Simulation summary

| compound | space group | functional | result |
|---|---|---|---|
| YHfPt2 | P21/m | r²SCAN | resistivity × MFP, worst axis 28.7 ×10⁻¹⁶ Ω m² |
| NbPt6Sn | P4/mmm | r²SCAN | average Bader charge of Nb 1.75 e; average Bader charge of Pt -0.48 e; average Bader charge of Sn 1.11 e |
| SnPdRhLa | P-3m1, no. 164 | r²SCAN | incompressibility 83 GPa |
| GaLa4Te3 | P2/c, no. 13 | r2SCAN+rVV10 | average Bader volume of La 25.1 Å^3; average Bader volume of Ga 38.3 Å^3; average Bader volume of Te 42.9 Å^3 |
| Y2Cu4GeSi3 | P-4m2 | r²SCAN | 400–700 nm absorption cross section per volume of a sphere in water in the small-particle limit 14 μm²/μm³; 700–1350 nm absorption cross section per volume of a sphere in water in the small-particle limit 7.2 μm²/μm³ |
| PtVTi2 | P42/mmc, no. 131 | r²SCAN | maximum spin moment within an atomic sphere 0.76 μB |
| AuHgAg2F8 | P-1, no. 2 | r²SCAN | Ag local moment 0.31 μB |
| NpH2F4 | P2/m, no. 10 | HSE06 | calculated energy band gap 3.52 eV |
| GaAuPd4 | Cmmm, no. 65 | r²SCAN | unscreened plasma frequency 4.95 eV; rms band velocity at the Fermi level 6.18 ×10⁵ m/s; ρλ 13.9 ×10⁻¹⁶ Ω m²; lowest plasma frequency ω_p 3.68 eV; largest intraband plasma frequency 5.80 eV; product of bulk resistivity and mean free path (ρ_0λ) along the optimal axis 10.1 ×10⁻¹⁶ Ω m² |
| Nb2ScRb3O8 | P-3m1, no. 164 | r2SCAN shifted to the HSE06 gap | lowest photon energy with direct absorption coefficient α_dir ≥ 1 μm⁻¹ 5.76 eV; calculated offset of the absorption onset above the band gap 0.14 eV; lowest photon energy with direct absorption coefficient α_dir ≥ 10 μm⁻¹ 6.19 eV; direct-transition absorption coefficient α(589 nm) 0.00 per μm; theoretical maximum power conversion efficiency of a 0.5 μm thick solar cell from direct absorption 0.0 % |
| Ru4LaGe6 | I-42m, no. 121 | r²SCAN | average Bader charge of La 1.56 e; average Bader charge of Ru -0.53 e; average Bader charge of Ge 0.10 e |
| ZnPd4Mg2Y | R-3m, no. 166 | r²SCAN | spectral extent of optical hyperbolicity 0.00 eV; average imaginary part of the interband relative permittivity (800–2500 nm) 24 |